First-principles data

cyclo-C(CCH2)CHCHCHCH adsorbed on the Co/Si-terminated CoSi2(110) surface was studied in RPBE//rev-vdW-DF2 (remark: the same calculation in rev-vdW-DF2 missed its lab check on binding energies), where its harmonic free energy of adsorption at 10 Pa and 200 °C equals 0.32 eV, its harmonic free energy of adsorption at 10 Pa and 300 °C equals 0.65 eV and its harmonic free energy of adsorption at 10 Pa and 400 °C equals 0.97 eV. Within harmonic transition-state theory on rev-vdW-DF2, SiH3CH3(ads) → CH3(ads) + SiH3(ads) on Si-terminated TiSi2(111) (C54 phase) precovered with 4.4×10¹⁴ CH3CH(CH3)O per cm² (simulation cell of 1.36 nm² in the surface plane) (remark: this method missed its lab check on clean surfaces' barriers; the surface itself rearranges; the layer rearranges into a higher form than its reference, and a lower one may exist; an adsorbed state may be short-lived; the layer has a lower arrangement that the search missed; counts from the reactant's rearranged layer; the top may be too high, as its layer is in a higher form than the reactant's; the search may have missed a lower arrangement of the layer) is found to have a log10 k_b (s⁻¹ per site, unit coverages) at 300 °C of 3.4. Within HSE06, a C–Al defect pair (C_O–Al_Zr) in hafnium zirconate (HfZrO4) [Pc] (polar orthorhombic phase, Hf and Zr in alternate (001) planes, charge 0, spin 1/2, on the O site with 1 Hf and 2 Zr at a mean 2.11 Å, about C1 symmetry, nucleus: O with 2 Hf at 2.03 to 2.14 Å and 1 Zr at 2.09 Å, 2.73 Å from the atom with the most spin) is found to have a ¹⁷O A-tensor eigenvalue of smallest magnitude of -6.26 MHz, a principal component of A(¹⁷O) with the second-largest magnitude of -6.47 MHz, an oxygen-17 hyperfine interaction tensor eigenvalue farthest from zero of -18.6 MHz and a core contribution to the ¹⁷O Fermi contact term of 3.15 MHz. Within r²SCAN ΔSCF on r²SCAN+rVV10 geometries, an O atom (bonded to W; accepting an H bond from O) of intact adsorbed WOCl4 on hydroxylated α-Al2O3(0001), with 15.3 bridging OH per nm² (coverage 0.73 per nm²) (remark: its lab check passed, but had no case like this; a bond of the surface opens) is found to have an O 1s initial-state shift vs. the substrate line of 2.61 eV. Within r²SCAN with HSE06 band edges, an O interstitial (O_i) in cubic Al8As7Sb [F-43m] (ordered alloy, chemical potentials referenced to the elemental phases) (remark: a lower state may be missing; not checked against measurements) is found to have a formation energy (E_F = E_g/2) of -2.34 eV and a preferred defect charge q with the electron chemical potential at mid-gap of -2 e. Within HSE06 on r²SCAN geometries, an O atom (bonded to 1 In and 2 Ga; 2.91 Å from the defect) at an O vacancy holding two H (charge +2; as one H on metal and a hydroxyl; the missing O was bonded to 3 Ga; nearest metals Ga at 1.9 Å, Ga at 2.0 Å, Ga at 2.4 Å, In at 3.3 Å and Ga at 3.3 Å) in a-In-Ga-O (cation ratio In:Ga = 1:1) (remark: such values missed their lab check; a learned potential made the glass) is found to have an oxygen-17 quadrupolar coupling C_Q of 6.11 MHz. intergranular Mg in hcp Ru (Σ7 (0001) twist boundary) (Ru-site substitution, solute areal density 2.26 nm⁻²) was studied in LAK + Landauer transport (remark: the same calculation in r2SCAN missed its lab check on pure metals' clean boundaries; may not be converged), where its excess specific resistance relative to the clean boundary equals 0.207 fΩ m², its RA equals 0.840 fΩ m², its mean electron reflectivity equals 58.7 % and its specific Landauer conductance (per unit area) equals 0.6990 ×10¹⁵ S/m². Within BEEF-vdW on rescaled rev-vdW-DF2 geometries, Hf-doped Mo(111) (one substitutional dopant, site 2.5 Å below the surface) (remark: the same calculation in rev-vdW-DF2 missed its lab check on pure metals) is found to have a Hf_Mo defect formation energy with chemical potentials from solid Hf and solid Mo of -0.04 eV and an energy change on moving the impurity to this site from an equivalent site 5.2 Å below the surface of 0.10 eV. Within DD-PBE0 + transition-state theory with r²SCAN prefactors, two H at a single O vacancy site in amorphous In Ga oxide with In and Ga in the atomic ratio 1:2 (mean value over the sites) (remark: a learned potential made the glass; not checked against measurements; only 4 of 8 sites gave a value; a larger cell would probably lower r2SCAN's barrier at some sites) is found to have a log10 rate constant (s⁻¹) for the lowest-barrier formation of H2 from two metal-bound H, q = 0, T = 100 °C of -8.5, a log10 rate constant (s⁻¹) for the lowest-barrier formation of H2 from two metal-bound H, q = 0, T = 250 °C of -2.2 and a log10 rate constant (s⁻¹) for the lowest-barrier formation of H2 from two metal-bound H, q = 0, T = 400 °C of 1.4. the reaction Ru(C6H6)(chd)* → Ru(cyclo[CH2CHCHCHCHCH])(C6H6)* + H* on Al-terminated RuAl(100) precovered with 1.9 CH3CH(CH2)CH3 per nm² (1.61 nm² cell, chd: 1,3-cyclohexadiene) was studied in RPBE//rev-vdW-DF2 (remark: the reactant is unbound in this method, so this means little), where its activation barrier relative to the adsorbed reactant equals 1.26 eV. Within r²SCAN+rVV10//rev-vdW-DF2, the decomposition step of surface-bound cyclic CH2CH2CH2CH2CH2 to cyclic CH2CH2CH2CH2CH plus adsorbed H on Pt(111) (remark: not checked against measurements) is found to have a ΔE_rxn (species adsorbed separately) of -0.35 eV. Within r²SCAN molecular dynamics, the recoil ejection of Cl from the surface of initially bare Al(111), then modified (added Cl: 3.6 per nm²) (kick along the outward normal to the Cl atom, which has 1 Cl-Al bond to the surface and is outermost, 0.83 nm² cell at 0 K, one trajectory after a recoil of 4.139 eV) is found to have a potential energy gained by the system at time 12.92 fs of 0.79 eV, a potential energy gained by the system at time 24.31 fs of 1.49 eV, a potential energy gained by the system at time 41.51 fs of 2.05 eV, a potential energy gained by the system at time 88.75 fs of 2.81 eV and a potential energy gained by the system at time 120.57 fs of 2.98 eV.